Compound & Symmetry & System & Method & Density of states N(E) averaged over approximately E_F ± 0.2 eV [states/eV per atom] \\
\hline
trigonal Co2NiSi6 & P-3m1 & shear strain of +5.4% between the [1-100] and [11-20] directions & PBEsol & 0.240 \\